First-principles data

Calculations on Cu₅Sc₆Ge (Immm) with DFT-r2SCAN yield a mean Bader effective charge QB of Sc of 1.50 e, a mean Bader effective charge QB of Cu of -1.44 e and a mean Bader effective charge QB of Ge of -1.80 e. With r2SCAN+rVV10, we obtain for C₁₇H₁₇ClN₂O (P1̄) a mean Bader effective charge QB of C of 0.17 e, a mean Bader effective charge QB of H of 0.07 e, a mean Bader effective charge QB of O of -1.26 e, a mean Bader effective charge QB of N of -1.26 e and a mean Bader effective charge QB of Cl of -0.25 e. Calculations on Y6GeS4 (Cmcm) with DFT-r2SCAN yield a mean Bader effective charge QB of Y of 1.55 e, a mean Bader effective charge QB of Ge of -2.34 e and a mean Bader effective charge QB of S of -1.73 e. Calculations on Y2TeO6 (P21/c) with DFT-r2SCAN yield a mean Bader effective charge QB of Y of 2.29 e, a mean Bader effective charge QB of Te of 3.43 e and a mean Bader effective charge QB of O of -1.34 e. With DFT-r2SCAN, we obtain for SnTl₃Ca₄ (P4/mmm) a mean Bader effective charge QB of Ca of 1.33 e, a mean Bader effective charge QB of Tl of -1.29 e and a mean Bader effective charge QB of Sn of -1.45 e. With r2SCAN+rVV10, we obtain for Zr₃TeI₇ (P3m1) a mean Bader effective charge QB of Zr of 1.67 e, a mean Bader effective charge QB of Te of -0.94 e and a mean Bader effective charge QB of I of -0.58 e. With DFT-r2SCAN, we obtain for CrVB₂ (Amm2) a mean Bader effective charge QB of V of 1.17 e, a mean Bader effective charge QB of Cr of 0.74 e and a mean Bader effective charge QB of B of -0.95 e. With r2SCAN+rVV10, we obtain for BaCa3Pt (P-1) a mean Bader effective charge QB of Ba of 0.74 e, a mean Bader effective charge QB of Ca of 0.75 e and a mean Bader effective charge QB of Pt of -2.98 e. With DFT-r2SCAN, we obtain for AlNbSc₂B₈ (P6/mmm) a mean Bader effective charge QB of Sc of 1.54 e, a mean Bader effective charge QB of Nb of 1.45 e, a mean Bader effective charge QB of Al of 2.37 e and a mean Bader effective charge QB of B of -0.86 e. Calculations on SrHgI2 (R-3m) with r2SCAN+rVV10 yield a mean Bader effective charge QB of Sr of 1.53 e, a mean Bader effective charge QB of Hg of -0.02 e and a mean Bader effective charge QB of I of -0.76 e. With DFT-r2SCAN, we obtain for In₄Rh₂La (Pnma) a mean Bader effective charge QB of La of 1.43 e, a mean Bader effective charge QB of Rh of -1.09 e and a mean Bader effective charge QB of In of 0.19 e. With DFT-r2SCAN, we obtain for Ir₂LaCa₃ (C2/m) a mean Bader effective charge QB of Ca of 1.13 e, a mean Bader effective charge QB of La of 1.27 e and a mean Bader effective charge QB of Ir of -2.34 e. Calculations on Rh2O3(III)-type indium(III) oxide with DFT-r2SCAN yield a mean Bader effective charge QB of In of 1.95 e and a mean Bader effective charge QB of O of -1.30 e. With DFT-r2SCAN, we obtain for SnInHf₄C₂ (P6̄m2) a mean Bader effective charge QB of Hf of 1.63 e, a mean Bader effective charge QB of In of -0.95 e, a mean Bader effective charge QB of Sn of -0.98 e and a mean Bader effective charge QB of C of -2.29 e. With DFT-r2SCAN, we obtain for Cu₂Fe₂La₃Si₄ (Immm) a mean Bader effective charge QB of La of 1.49 e, a mean Bader effective charge QB of Fe of -0.03 e, a mean Bader effective charge QB of Cu of -0.57 e and a mean Bader effective charge QB of Si of -0.82 e. With DFT-r2SCAN, we obtain for Nb2WPd (Cmmm) a mean Bader effective charge QB of Nb of 0.62 e, a mean Bader effective charge QB of W of -0.45 e and a mean Bader effective charge QB of Pd of -0.79 e. Calculations on 4Ha-niobium diselenide with r2SCAN+rVV10 yield a mean Bader effective charge QB of Nb of 1.53 e and a mean Bader effective charge QB of Se of -0.76 e. Calculations on InTiHfC (P6₃mc) with DFT-r2SCAN yield a mean Bader effective charge QB of Hf of 1.57 e, a mean Bader effective charge QB of Ti of 1.50 e, a mean Bader effective charge QB of In of -0.86 e and a mean Bader effective charge QB of C of -2.21 e. Calculations on NaLi2AsSe4 (I-42m) with r2SCAN+rVV10 yield a mean Bader effective charge QB of Na of 0.88 e, a mean Bader effective charge QB of Li of 0.88 e, a mean Bader effective charge QB of As of 0.68 e and a mean Bader effective charge QB of Se of -0.83 e. Calculations on In₄Rb (I4/mmm) with DFT-r2SCAN yield a mean Bader effective charge QB of Rb of 0.72 e and a mean Bader effective charge QB of In of -0.18 e. Calculations on GaMg₃Sr₂ (R3̄m) with DFT-r2SCAN yield a mean Bader effective charge QB of Sr of 1.19 e, a mean Bader effective charge QB of Mg of -0.08 e and a mean Bader effective charge QB of Ga of -2.14 e. With DFT-r2SCAN, we obtain for YSc4Si4 (P212121) a mean Bader effective charge QB of Y of 1.58 e, a mean Bader effective charge QB of Sc of 1.47 e and a mean Bader effective charge QB of Si of -1.86 e. With r2SCAN+rVV10, we obtain for Y₃CeK₄Se₈ (R3̄m) a mean Bader effective charge QB of K of 0.80 e, a mean Bader effective charge QB of Ce of 1.80 e, a mean Bader effective charge QB of Y of 1.98 e and a mean Bader effective charge QB of Se of -1.37 e. With DFT-r2SCAN, we obtain for Ga₃Cu₄PdCa₂ (P4̄m2) a mean Bader effective charge QB of Ca of 1.41 e, a mean Bader effective charge QB of Pd of -0.68 e, a mean Bader effective charge QB of Cu of -0.41 e and a mean Bader effective charge QB of Ga of -0.16 e.